Computed values

crystal & symmetry & case & theory & result \\
\hline
Al6PAs5 & P3m1 & neutral Al vacancy (site 6 of 6), 48-atom cell & PBE & largest atomic spin magnetic moment 0.182 Bohr magnetons \\
TiNbInC & P6̄m2, No. 187 & - & PET-MAD-S 1.6 (machine-learned potential) & average volume per atom 15.3 Å^3/atom \\
ordered BaZr₀.₅Ti₀.₅O₃ & Fm3̄m, No. 225 & neutral O monovacancy (V(O)), relative to the pure elements, supercell of 30 atoms & SevenNet-l3i5 (machine-learned potential) & formation energy 5.63 eV \\
Si₃C & P3m1, No. 156 & neutral antisite C on the Si sublattice (C(Si)) (site 3 of 9), simulation box of 36 atoms & GFN1-xTB (tight binding) & density of states within about 0.4 eV of the Fermi energy 0.167 states/eV per atom \\